{"compound": "Ti6In2O", "space_group": "P-3m1, #164", "system": "started as P-3m1", "method": "SCAN", "near-Fermi-level density of states (DOS, window half-width ≈ 0.2 eV) [states/eV per atom]": 0.972}
{"compound": "MgScSi6", "space_group": "P4/mmm, #123", "method": "r2SCAN meta-GGA", "near-Fermi-level density of states (DOS, window half-width ≈ 0.2 eV) [states/eV per atom]": 0.335}
{"compound": "Ta2Ru4CoNi", "space_group": "P4/mmm, #123", "system": "-2% uniaxial strain along [001]", "method": "r2SCAN meta-GGA", "near-Fermi-level density of states (DOS, window half-width ≈ 0.2 eV) [states/eV per atom]": 0.968, "tension-positive uniaxial stress [GPa]": -3.142}
{"compound": "Nb2Se3", "space_group": "P21/m, #11", "system": "+3.6% biaxial strain in the (100) plane", "method": "TM", "near-Fermi-level density of states (DOS, window half-width ≈ 0.2 eV) [states/eV per atom]": 0.539}
{"compound": "La2MnIr3As4", "space_group": "P-4m2, #115", "method": "HSE06 hybrid DFT", "near-Fermi-level density of states (DOS, window half-width ≈ 0.2 eV) [states/eV per atom]": 0.306, "spin polarization near the Fermi level [%]": 2.93, "maximum site-projected spin moment [Bohr magnetons]": 4.182}
{"compound": "Ti5In2", "space_group": "C2/m, #12", "method": "r2SCAN meta-GGA", "near-Fermi-level density of states (DOS, window half-width ≈ 0.2 eV) [states/eV per atom]": 0.894}
{"compound": "Sc6CoNi", "space_group": "Pmmm, #47", "system": "+2.4% uniaxial strain along [010]", "method": "BEEF-vdW", "near-Fermi-level density of states (DOS, window half-width ≈ 0.2 eV) [states/eV per atom]": 1.464, "maximum site-projected spin moment [Bohr magnetons]": 0.462}
{"compound": "InGa2", "space_group": "I4/mmm, #139", "system": "+3% uniaxial strain along [100]", "method": "r2SCAN meta-GGA", "remark": "doubtful: the k-mesh, or the interpolation on it, may be too coarse", "near-Fermi-level density of states (DOS, window half-width ≈ 0.2 eV) [states/eV per atom]": 0.370, "Fermi-surface average of v_F [10⁵ m/s]": 12.45, "E_strain [meV per atom]": 2.694, "tension-positive uniaxial stress [GPa]": 0.791}
{"compound": "MoAgCl6", "space_group": "R-3, #148", "method": "AM05", "near-Fermi-level density of states (DOS, window half-width ≈ 0.2 eV) [states/eV per atom]": 0.609, "spin polarization near the Fermi level [%]": 95.39, "maximum site-projected spin moment [Bohr magnetons]": 0.847}
{"compound": "Ca2N2Br", "space_group": "C2/c", "system": "+1% biaxial strain in the (010) plane, other dimensions held", "method": "v2-sregTM", "remark": "doubtful: the average over energy may be far from the value at the Fermi level itself, and can even change the other way", "near-Fermi-level density of states (DOS, window half-width ≈ 0.2 eV) [states/eV per atom]": 0.401}
{"compound": "CuTl5", "space_group": "P4/mmm, #123", "method": "r2SCAN+SOC", "near-Fermi-level density of states (DOS, window half-width ≈ 0.2 eV) [states/eV per atom]": 0.509}
{"compound": "Nb2TiSe6", "space_group": "C2/m, #12", "method": "r2SCAN+D3(BJ)", "near-Fermi-level density of states (DOS, window half-width ≈ 0.2 eV) [states/eV per atom]": 0.543}
{"compound": "Cd5Sn3", "space_group": "P4/mmm, #123", "method": "MS2", "near-Fermi-level density of states (DOS, window half-width ≈ 0.2 eV) [states/eV per atom]": 0.390}
{"compound": "PtCuF4", "space_group": "Immm, #71", "system": "+1.5% uniaxial strain along [100]", "method": "HSE06 hybrid DFT", "near-Fermi-level density of states (DOS, window half-width ≈ 0.2 eV) [states/eV per atom]": 0.142, "spin polarization near the Fermi level [%]": -64.63}
{"compound": "Ta2Cu3", "space_group": "I4/mmm, #139", "method": "DFT-LDA", "near-Fermi-level density of states (DOS, window half-width ≈ 0.2 eV) [states/eV per atom]": 0.827}
{"compound": "Pt6AgAu", "space_group": "P4/mmm", "system": "+3% biaxial strain in the (001) plane", "method": "DFT-LDA", "near-Fermi-level density of states (DOS, window half-width ≈ 0.2 eV) [states/eV per atom]": 0.908, "average in-plane stress (tensile positive) [GPa]": 5.460}